DFT results

Compound	Space group	Method	Result
TlTiSbO4	P2_1/m	r²SCAN+rVV10 shifted to the HSE06 gap	refractive index at long wavelengths 2.15; electronic permittivity 4.61; refractive index at 589 nm 2.23; birefringence at long wavelengths 0.050; birefringence at 589 nm 0.060; Abbe number 19
SrLaAgSeS2	Cmcm	r²SCAN+rVV10 shifted to the HSE06 gap	refractive index at long wavelengths 2.43; electronic permittivity 5.93; refractive index at 589 nm 2.59; birefringence at long wavelengths 0.054; birefringence at 589 nm 0.060; onset of direct absorption at 1 per μm 3.08 eV